Calculated properties

[rev-vdW-DF2] unmodified copper (111), ordered monolayer of the sulfonic acid C4H10O3S (R-SO3H → RSO3* + ½ H2, R = butyl) (remark: this kind of calculation missed its lab check): molecular areal density of lowest energy per molecule (candidates 3.64, 4.55 and 5.21) = 4.55 molecules/nm²
[rev-vdW-DF2] bare (001)-oriented monoclinic HfO₂ surface, ordered monolayer of the carboxylic acid C3H6O2 (R-COOH → RCOO* + H*, R = ethyl, H* on a surface anion) (remark: this kind of calculation missed its lab check; at one density or more, includes a rearrangement of the surface): optimal packing density in terms of energy per molecule, comparing 2.53 and 3.79 = 2.53 molecules/nm²